Calculated properties

r²SCAN+rVV10 gives a Si atom (in SiH; bonded to H, and to 4 Cu of the surface) of the adsorbed product of the step SiH2* → SiH* + H* (earlier: SiH4 dissociates at its bond to H, then the fragment gives H to the face) on bare Cu(111) (coverage 1.14 per nm²) (remark: the product may have lower forms) a silicon–hydrogen bond length of 1.49 Å, a smallest r(Si–Cu) to a substrate atom of 2.19 Å, a maximum Si–Cu bond distance to the substrate of 2.65 Å and a z − z(top heavy atom of the adsorbate-free surface) of 1.6 Å.